formula; space group; system; method; remark; result; measured
LaAlPAs; R3m, #160; -; rev-vdW-DF2; doubtful; hole mass (harmonic mean over directions) 0.290 m_e; -
wurtzite CdSe; P63mc; +2% biaxial strain in the (10-10) plane, other dimensions held; DFT-LDA; -; theoretical smallest direct gap 0.282 eV; unstrained CdSe (P63mc): band gap = 1.74 eV (300 K)